Simulation summary

According to r²SCAN+SOC, electrons in hexagonal LaPdSb in P6₃/mmc (remark: The undoped crystal's own electrons and holes change the coefficient by 10 μV/K or more up to 10²¹ per cm³ at 300 K, up to 10²¹ at 600 K and up to 10²¹ at 900 K, and the second set's often at heavier doping and lower temperature too. Those values, of which some even have their sign reversed, hang on the overlap, and on giving electrons and holes the same relaxation time) has a thermoelectric power (TEP) at 900 K with doping of 1e+20 per cubic centimetre of -7 μV K⁻¹.
According to HSE, a copper atom occupying a gallium site in amorphous Ga₂O₃ (mean of the individual site values) (remark: this method missed its lab check; a learned potential made the glass; only 3 of 6 sites gave a value; often inside a band) has a vertical charge transition level above the VBM, charge -1 to -2 of 5.19 eV and a -1 → -2 charge transition level below the conduction band bottom, atoms fixed in the relaxed structure of charge state -1 of -1.46 eV.
At the r²SCAN+U level, BaEu2CoO5 in Immm shows an average atomic basin volume of barium from Bader analysis of 23.4 Å^3, an average atomic basin volume of europium from Bader analysis of 15.3 Å^3, an average atomic basin volume of cobalt from Bader analysis of 8.5 Å^3 and an average atomic basin volume of oxygen from Bader analysis of 13.3 Å^3.
According to HSE06+SOC, hexagonal KNbS₂ in P6₃/mmc has an intrinsic a-axis conductivity normalised by the relaxation time τ at 600 K of 3.4e-05 ×10¹⁸ per Ω m s and a relaxation-time-normalized electrical conductivity of the undoped crystal parallel to the c axis at 600 K of 3.2e-05 ×10¹⁸ per Ω m s.
At the r²SCAN+SOC level, Y2Co3Al in P63/mmc shows an orbital moment per Y atom (M ∥ c) of -0.006 Bohr magnetons and an Y orbital moment for magnetization along the a axis of -0.013 Bohr magnetons.
According to r²SCAN with HSE06 band edges, a fluorine atom occupying an oxygen lattice site in orthorhombic BaZn₂O₃ in Immm (2c site (0.5, 0.5, 0), most favorable growth conditions for this defect) (remark: further charges may be stable) has a ΔH_f (E_F = E_VBM + E_g/2) of 0.31 eV.
According to r²SCAN, amorphous FeTaB (atomic ratio Fe:Ta:B = 59:6:35) (remark: a learned potential made the glass; the density missed its lab check) has an elastic modulus of 207.311 GPa, a mean coordination by solid-angle shells of 11.710 and a mean bond length by solid-angle shells of 2.405 Å.
According to r²SCAN, the 197Au Mössbauer spectrum of monoclinic Pd₄Ag₃Au₂ in C2/m has a Mössbauer quadrupole splitting of gold of -0.38 mm/s, an EFG tensor eigenvalue V_zz for Au of -3.46 ×10²¹ V/m² and an electric field gradient asymmetry η at the gold nucleus of 0.46.
At the r²SCAN level, the 193Ir Mössbauer spectrum of tetragonal MnNi₂Ir in P4/mmm shows a Mössbauer quadrupole splitting of iridium of -0.53 mm/s, an EFG tensor eigenvalue V_zz for Ir of -3.46 ×10²¹ V/m² and an electric field gradient asymmetry η at the iridium nucleus of 0.00.
According to r²SCAN+SOC, orthorhombic K₂CdPb in Cmcm (remark: The undoped crystal's own electrons and holes change the coefficient by 10 μV/K or more up to 10¹⁸ per cm³ at 300 K, up to 10¹⁹ at 600 K and up to 10²⁰ at 900 K, and the second set's often at heavier doping and lower temperature too. Those values hang on the gap, and on giving electrons and holes the same relaxation time. r2SCAN usually makes a gap too narrow. HSE06 gives these bands a gap of 0.36 eV) has an undoped electrical conductivity over relaxation time at 300 K of 0.041 ×10¹⁸ per Ω m s.
At the r²SCAN level, AgMgP2O7 in C2 shows an rms vibrational amplitude of P in the a direction at 298 K of 0.067 Å, a b-axis RMS displacement of P at 298 K of 0.067 Å, a root mean square atomic displacement (P, ∥ c, 298 K) of 0.066 Å, an rms vibrational amplitude of O in the a direction at 298 K of 0.096 Å, a b-axis RMS displacement of O at 298 K of 0.087 Å and a root mean square atomic displacement (O, ∥ c, 298 K) of 0.097 Å.
According to r²SCAN, an iridium atom occupying an aluminum site in amorphous AlN (mean of the individual site values) (remark: the same calculation in HSE06 failed its lab check in oxides; a learned potential made the glass) has a double donor level (+/2+) above E_v of -0.06 eV, a donor level (0/+) above E_v of 0.68 eV, an acceptor level (-/0) above E_v of 1.43 eV, a double acceptor level (2-/-) above E_v of 1.78 eV and a transition level (2-/0) above E_v of 1.61 eV.